Calculations on a Ga atom (bonded to 4 O; 3.50 Å from the defect) at an O vacancy holding one H (charge +1; as H on metal; the missing O was bonded to 2 In and 1 Ga; nearest metals Ga at 1.8 Å, In at 2.2 Å, In at 2.4 Å, Ga at 3.4 Å and Zn at 3.5 Å) in amorphous indium gallium zinc oxide with an atomic ratio of In:Ga:Zn = 3:1:2 with r2SCAN meta-GGA (remark: not checked against measurements; a learned potential made the glass; without the cell's charged background, about 0.2 eV higher per unit of positive charge; with the core hole its sign may differ) yield a Ga 1s BE shift (initial state only) vs. mean Ga BE of the defect-free film of 0.30 eV and an initial-state ΔBE(Ga 1s) vs. the same atom without the defect of 0.13 eV. Calculations on a C atom (in C2H3O2; bonded to 2 O and C) of reacted acetic acid (split into C2H3O2 (on Hf) and H (on O)) on OH-terminated m-HfO₂(001) (7.6 bridging OH nm⁻²) (adsorbed at an areal density of 0.95/nm²) with r2SCAN ΔSCF on r2SCAN+rVV10 geometries (remark: its lab check passed, but had no case like this; other products may be lower; less sure, as electrons probably drifted into a level that the hole pulls down) yield an EB(C 1s) (adsorbate-free surface E_vac = 0, calibrated to one experimental line) of 293.61 eV.